Task: estimate the r2SCAN meta-GGA result for NaSbTeO6 (Imma).
Answer: net magnetic moment μ 0.00 μ_B/atom

Q: What does r²SCAN+rVV10 give for rhombohedral Li<sub>3</sub>AgNb<sub>4</sub>O<sub>12</sub> (R3, #146)?
A: The net magnetic moment μ is 0.00 μ_B/atom.

Q: What does HSE06 hybrid DFT give for rhombohedral CaZn<sub>2</sub>O<sub>3</sub> (R3m, #160)?
A: The net magnetic moment μ is 0.00 μ_B/atom.

Q: What does r2SCAN meta-GGA give for cubic ZrNi<sub>2</sub>Zn (Fm-3m, #225)?
A: The net magnetic moment μ is 0.00 μ_B/atom.

Task: estimate the HSE06 hybrid DFT result for BaCuSbSe3 (P21/m).
Answer: net magnetic moment μ 0.00 μ_B/atom

Q: What does r2SCAN meta-GGA give for LiTh3AsO5 (R-3m)?
A: The net magnetic moment μ is 0.00 μ_B/atom.

Q: What does r2SCAN meta-GGA give for tetragonal ScNi<sub>4</sub>H<sub>4</sub> (I4/m, #87)?
A: The net magnetic moment μ is 0.00 μ_B/atom.

Task: estimate the r2SCAN meta-GGA result for tetragonal LiMgGaSn (P4mm, #99).
Answer: net magnetic moment μ 0.00 μ_B/atom

Q: What does r²SCAN+rVV10 give for tetragonal RbN<sub>3</sub> (rubidium azide) (P4/mmm, #123)?
A: The net magnetic moment μ is 0.00 μ_B/atom.

Task: estimate the optB86b-vdW result for Na4Bi2Te (I4/mmm).
Answer: net magnetic moment μ 0.00 μ_B/atom

Task: estimate the r2SCAN meta-GGA result for MoZn9 (P-3m1).
Answer: net magnetic moment μ 0.00 μ_B/atom

Task: estimate the r²SCAN+rVV10 result for Ta2Si2C3P2 (P-3m1).
Answer: net magnetic moment μ 0.00 μ_B/atom

Q: What does r²SCAN+rVV10 give for LiPb2SbTe4 (R-3m)?
A: The net magnetic moment μ is 0.00 μ_B/atom.

Q: What does r²SCAN+D4 give for orthorhombic CdBrCl (Pnma, #62)?
A: The net magnetic moment μ is 0.00 μ_B/atom.

Task: estimate the GGA-PBEsol result for orthorhombic Mg<sub>2</sub>In (Pnma, #62).
Answer: net magnetic moment μ 0.00 μ_B/atom

Q: What does r2SCAN meta-GGA give for monoclinic KPdSn (P2<sub>1</sub>/m, #11)?
A: The net magnetic moment μ is 0.00 μ_B/atom.